r²SCAN+SOC predicts that intermetallic HfV5W2 (space group I4/mmm) has a volume per atom of 14.8 Å3/atom.
MACE-MPA-0 (machine-learned potential) predicts that CdHg5S2Te4 (space group P3m1) has a volume per atom of 33.7 Å3/atom.
DFT (PBEsol) gives Gd2Si2O7 (space group C2/m) (+0.75% biaxial strain in the (100) plane) a maximum atom-resolved spin moment of 6.862 μB, a strain energy per atom of 0.791 meV per atom and an average in-plane stress (tensile positive) of 1.268 GPa.
r2SCAN meta-GGA gives W2GeC (space group P63/mmc) (lattice parameters set to Nb2GeC values) a density of states within about 0.2 eV of the Fermi energy of 0.521 states/eV per atom.
HSE03 gives the tungsten molybdenum germanide WMoGe4 (space group C2/m) a volume per atom of 14.9 Å3/atom.
HSE12 gives BaMg4Sn2Si (space group P4/mmm) (on the lattice of BaMg4Ge2Si) a calculated E_gap of 0.00 eV.
HSE06 hybrid DFT gives intermetallic CdRhNiPb (space group F-43m) a volume per atom of 16.5 Å3/atom.
r2SCAN meta-GGA gives β-CuCNS (space group R3m) a ΔE_f of 0.08 eV/atom.